Calculated properties

DFT (PBEsol) predicts that Mg3Al2O6 (R3m) has a directionally averaged hole effective mass (harmonic mean) of 3.002 m0.

vdW-DF-cx predicts that CuInNi8Sn2 (P3m1) (cell parameters taken from PdNi8CuSn2) has a mean density of states in a window of roughly ±0.4 eV centred on E_F of 0.843 states/eV per atom.